Simulation summary

Within r2SCAN+rVV10, the reaction [C6H5N]H* + InCp → [C6H5N]In* + CpH (InCp = (cyclopentadienyl)indium) at a full inhibitor layer of aniline (bound by aniline → C6H6N* + ½ H2; 4.5 per nm²), less one molecule per cell, on pristine TiN(100) (1.78 nm² cell) (remark: not checked against measurements) is found to have an apparent activation energy relative to the separated reactants of 0.86 eV, a ΔE, separated reactants → adsorbed products of 0.10 eV and a net reaction energy with reactants and products at infinite separation of 0.78 eV.

The reaction O-H* + Hf(NMe2)4 → O-Hf(NMe2)3* + HNMe2 (Hf(NMe2)4 = tetrakis(dimethylamido)hafnium) at a full inhibitor layer of HCOOH (bound by HCOOH + OH* → CHO2* + H2O; 6.7 per nm²), less one molecule per cell, on non-crystalline HfO2 with 6.7 surface OH groups per square nanometer (1.19 nm² cell) was studied in r2SCAN+rVV10 (remark: not checked against measurements; a lower path may exist; an unconfirmed saddle; one patch of a glass that a learned potential made; other bonds change too; the inhibitors move aside, over an unknown barrier), where its apparent activation energy relative to the separated reactants equals -1.12 eV and its energy barrier with respect to the adsorbed state equals 0.16 eV.

The reaction O-[C6H11]* + Ru(EtCp)2 → O-Ru(EtCp)* + [C6H11]EtCp (Ru(EtCp)2 = bis(ethylcyclopentadienyl)ruthenium) at a full inhibitor layer of 3-hexyne (bound by hexyne + H* → C6H11*; 2.8 per nm²) on wurtzite CoO(0001) with 5.7 bridging OH per nm² (a model of cobalt's native oxide) (1.40 nm² cell) was studied in optB88-vdW//r2SCAN+rVV10 (remark: not checked against measurements; from a constrained structure, not a true saddle; this method nearly closes the oxide's gap), where its apparent activation energy relative to the separated reactants equals 5.55 eV and its energy barrier with respect to the adsorbed state equals 6.42 eV.

Within optB88-vdW//r2SCAN+rVV10, the reaction C8H20NSi* + H2 → SiMe2(nBu)(NMe2) + H* at a full inhibitor layer of butyl(dimethylamino)dimethylsilane (bound by SiMe2(nBu)(NMe2) → SiC8H20N* + ½ H2; 2.0 per nm²) on Mo(110) (clean surface) (1.54 nm² cell) (remark: r2SCAN+rVV10 missed its lab check on layers' densities and losses; a barrierless path may exist; a higher saddle may lie on the way) is found to have an apparent activation energy relative to the separated reactants of 0.14 eV and a largest E_a from a path minimum of 1.35 eV.

Within r2SCAN+rVV10, the reaction Si2Cl6 → Si(SiCl3)Cl2* + Cl* at a full inhibitor layer of aniline (bound by aniline → C6H6N* + ½ H2; 5.4 per nm²) on Cu(111) (clean surface) (1.48 nm² cell) (remark: not checked against measurements; a surface atom is drawn up, over an unknown barrier; from a constrained structure, not a true saddle; its electronic state is in doubt) is found to have an apparent activation energy relative to the separated reactants of 2.75 eV, an energy barrier with respect to the adsorbed state of 3.09 eV and a transition-state destabilization by the inhibitor (positive if raised), inhibited minus uninhibited surface at their respective best sites of 2.76 eV.

Within HSE06-D3(BJ)//r2SCAN+rVV10, the reaction N-H* + HfCl4 → N-HfCl3* + HCl at a full inhibitor layer of octylphosphonic acid (bound by OctPO3H2 + NH2* → PC8H18O3* + NH3; 4.3 per nm²), less one molecule per cell, on amorphous Si3N4 surface with 4.3 NH2 nm⁻² and 4.3 NH nm⁻² (1.16 nm² cell) (remark: not checked against measurements; its edge-sharing tetrahedra may be unusually reactive; one patch of a glass that a learned potential made; the reference layer relaxed to a lower form; the slab has a lower form) is found to have an apparent activation energy relative to the separated reactants of 0.90 eV, an energy barrier with respect to the adsorbed state of 1.32 eV, a transition-state destabilization by the inhibitor (positive if raised), inhibited minus uninhibited surface at their respective best sites of 2.40 eV, a ΔE, separated reactants → adsorbed products of 0.83 eV and a net reaction energy with reactants and products at infinite separation of 0.72 eV.

The reaction Si-H* + Ru(EtCp)2 → Si-Ru(EtCp)* + EtCpH (Ru(EtCp)2 = bis(ethylcyclopentadienyl)ruthenium) at a full inhibitor layer of butanethiol (bound by BuSH + NH2* → C4H9S* + NH3; 3.4 per nm²), less one molecule per cell, on 2×1 reconstruction of Si(100) with one NH2 and one H coadsorbed on each dimer and NH2 at the same end of every dimer in a row (1.18 nm² cell) was studied in optB88-vdW//r2SCAN+rVV10 (remark: not checked against measurements; a spectator ligand has slipped on or left its metal; an unconfirmed saddle), where its apparent activation energy relative to the separated reactants equals 0.82 eV.

The reaction [C4H9S]* + ZrCl4 → Cl* + [C4H9S]ZrCl3 at a full inhibitor layer of butanethiol (bound by BuSH → C4H9S* + ½ H2; 6.1 per nm²) on W(110) (clean surface) (1.48 nm² cell) was studied in r2SCAN+rVV10 (remark: not checked against measurements; the top may be a constrained point on the way into the layer), where its apparent activation energy relative to the separated reactants equals 3.34 eV.

The reaction MoCl5 → MoCl4* + Cl* at a full inhibitor layer of bis(dimethylamino)dimethylsilane (bound by SiMe2(NMe2)2 + H* → SiC4H12N* + C2H7N; 2.0 per nm²) on amorphous MoO3 with an OH density of 4.1 nm⁻², as a model of native Mo oxide (1.46 nm² cell) was studied in optB88-vdW//r2SCAN+rVV10 (remark: not checked against measurements; an unconfirmed saddle; one patch of a glass that a learned potential made), where its apparent activation energy relative to the separated reactants equals -0.94 eV and its transition-state destabilization by the inhibitor (positive if raised), inhibited minus uninhibited surface at their respective best sites equals -0.07 eV.

Within optB88-vdW//r2SCAN+rVV10, the reaction Ru(EtCp)2 → C14H17Ru* + H* (by C-H scission; Ru(EtCp)2 = bis(ethylcyclopentadienyl)ruthenium) at a full inhibitor layer of butanethiol (bound by BuSH → C4H9S* + ½ H2; 6.5 per nm²) on bare NiAl(110) (0.92 nm² cell) (remark: not checked against measurements; a surface atom is drawn up, over an unknown barrier; an inhibitor lifts off the surface, over an unknown barrier; from a constrained structure, not a true saddle; includes a rearrangement of the surface; its electronic state is in doubt) is found to have an apparent activation energy relative to the separated reactants of 2.23 eV and a transition-state destabilization by the inhibitor (positive if raised), inhibited minus uninhibited surface at their respective best sites of 2.28 eV.

Within HSE06-D3(BJ)//r2SCAN+rVV10, the reaction O-[C3H9Si]* + Ru(EtCp)2 → O-Ru(EtCp)* + [C3H9Si]EtCp (Ru(EtCp)2 = bis(ethylcyclopentadienyl)ruthenium) at a full inhibitor layer of (dimethylamino)trimethylsilane (bound by SiMe3(NMe2) + H* → SiC3H9* + C2H7N; 3.3 per nm²), less one molecule per cell, on Si0.5Ge0.5(100) surface in which each Si–Ge dimer has OH on Si and H on Ge, with the OH alternating between the two sides of the row (1.22 nm² cell) (remark: not checked against measurements; from a constrained structure, not a true saddle; one random arrangement of the alloy) is found to have an apparent activation energy relative to the separated reactants of 4.57 eV and an energy barrier with respect to the adsorbed state of 5.56 eV.

Within r2SCAN+rVV10, the reaction CoCp(CO)2 → Co(CO)2* + C5H5* (CoCp(CO)2 = dicarbonyl(cyclopentadienyl)cobalt) at a full inhibitor layer of (dimethylamino)trimethylsilane (bound by SiMe3(NMe2) → SiC5H14N* + ½ H2; 2.0 per nm²), less one molecule per cell, on Co(0001) (clean surface) (1.47 nm² cell) (remark: not checked against measurements; from a constrained structure, not a true saddle; other bonds change too) is found to have an apparent activation energy relative to the separated reactants of -1.84 eV, an energy barrier with respect to the adsorbed state of 0.96 eV and a transition-state destabilization by the inhibitor (positive if raised), inhibited minus uninhibited surface at their respective best sites of 0.85 eV.

The reaction Ru(EtCp)* + H2 → RuH(EtCp)* + H* (with that H on an atom that held the fragment) on hydroxylated monoclinic ZrO2(-111), with 4.5 bridging OH per nm², carrying the product of O-H* + Ru(EtCp)(NC4H4) → O-Ru(EtCp)* + pyrrole (1.33 nm² cell) was studied in HSE06-D3(BJ)//r2SCAN+rVV10 (remark: not checked against measurements; a barrierless path may exist; the precursor's own reaction is doubtful), where its apparent activation energy relative to the separated reactants equals 0.35 eV.

Within optB88-vdW//r2SCAN+rVV10, the reaction HfCp2Me2 → C12H15Hf* + H* (by C-H scission; HfCp2Me2 = bis(cyclopentadienyl)dimethylhafnium) at a full inhibitor layer of trimethoxy(propyl)silane (bound by Si(nPr)(OMe)3 → SiC6H15O3* + ½ H2; 1.9 per nm²), less one molecule per cell, on bare Ru(0001) (1.57 nm² cell) (remark: not checked against measurements) is found to have an apparent activation energy relative to the separated reactants of -0.95 eV, an energy barrier with respect to the adsorbed state of 0.43 eV, a transition-state destabilization by the inhibitor (positive if raised), inhibited minus uninhibited surface at their respective best sites of 0.02 eV and a ΔE, separated reactants → adsorbed products of -1.75 eV.

The reaction Si-H* + Mo(PhEt)2 → Si-Mo(PhEt)(PhEt·H)* (Mo(PhEt)2 = bis(ethylbenzene)molybdenum) on H-terminated 4H-SiC(0001) (one H per surface Si atom) (0.98 nm² cell) was studied in rev-vdW-DF2//r2SCAN+rVV10 (remark: r2SCAN+rVV10 missed its lab check on barriers; a higher saddle may lie on the way; a lower path may exist; a structure isn't fully relaxed; crowded by its periodic images; on the hexagonally stacked one of this polytype's two terraces; other bonds change too), where its apparent activation energy relative to the separated reactants equals 2.38 eV.

The reaction MoCl5 → MoCl4* + Cl* at a full inhibitor layer of butanal (bound by butanal → C4H7O* + ½ H2; 5.4 per nm²) on Pt(111) (clean surface) (1.67 nm² cell) was studied in optB88-vdW//r2SCAN+rVV10 (remark: not checked against measurements; the inhibitors move aside, over an unknown barrier; the reference layer relaxed to a lower form), where its apparent activation energy relative to the separated reactants equals 0.85 eV and its transition-state destabilization by the inhibitor (positive if raised), inhibited minus uninhibited surface at their respective best sites equals 3.20 eV.

The reaction RuO4 → RuO3* + O* (with further changes of bonds) on bare CoSi2(111), ending in a Si-Co-Si trilayer (1.10 nm² cell) was studied in RPBE//r2SCAN+rVV10 (remark: r2SCAN+rVV10 missed its lab check on barriers; a higher saddle may lie on the way; a structure isn't fully relaxed; other bonds change too), where its apparent activation energy relative to the separated reactants equals -4.23 eV and its largest E_a from a path minimum equals 0.34 eV.

Within HSE06-D3(BJ)//r2SCAN+rVV10, the reaction O-H* + RuCpEt(CO)2 → O-Ru(C5H5)(CO)2* + C2H6 (RuCpEt(CO)2 = dicarbonyl(cyclopentadienyl)(ethyl)ruthenium) at a full inhibitor layer of bis(dimethylamino)dimethylsilane (bound by SiMe2(NMe2)2 + H* → SiC4H12N* + C2H7N; 2.1 per nm²), less one molecule per cell, on non-crystalline SiO2 with 4.1 surface OH groups per square nanometer (1.45 nm² cell) (remark: not checked against measurements; one patch of a glass that a learned potential made; the reference layer relaxed to a lower form; the slab has a lower form) is found to have an apparent activation energy relative to the separated reactants of 1.13 eV, an energy barrier with respect to the adsorbed state of 1.97 eV, a transition-state destabilization by the inhibitor (positive if raised), inhibited minus uninhibited surface at their respective best sites of 1.07 eV, a ΔE, separated reactants → adsorbed products of -0.64 eV and a net reaction energy with reactants and products at infinite separation of -0.40 eV.

Within r2SCAN+rVV10, the reaction Ge-H* + MoF6 → Ge-F* + MoHF5 on Ge(100)-2×1:H, with a single H on every dimer atom (1.28 nm² cell) (remark: this method missed its lab check on barriers; a higher saddle may lie on the way; the path was followed in a higher electronic state) is found to have an apparent activation energy relative to the separated reactants of 0.31 eV.